First-principles data

Compound	Symmetry	Case	Theory	Remark	Result
perovskite ZrCaS₃	Pnma	Ni_Zr, optimal growth conditions for forming the defect	r²SCAN with HSE06 band edges	further charges may be stable	defect formation energy of the 0 charge state for E_F at the valence band edge 2.52 eV; defect formation energy of the -1 charge state for E_F at the valence band edge 2.97 eV; defect formation energy of the -2 charge state for E_F at the valence band edge 3.53 eV; defect formation energy of the -3 charge state for E_F at the valence band edge 5.79 eV; defect formation energy of the -4 charge state for E_F at the valence band edge 8.27 eV
MnMg₄Te₄Se (110) surface	I4̄	outermost layer a half-occupied layer of Mn, subsurface Te, from the bulk band edges	r²SCAN+rVV10	-	E_vac − E_CBM 4.23 eV
In₄GeSb₂Te	I4̄2m	neutral V_Te, Te-rich regime	r²SCAN+rVV10	-	change in total magnetic moment 0.0 Bohr magnetons
TiSrO₃	R3̄c	Eu_Sr	r²SCAN with HSE06 band edges	By its imaginary polar vibration the perfect crystal would distort at 0 K, and these numbers are for the undistorted form	N_unpaired (q = +1) 6; N_unpaired (q = 0) 7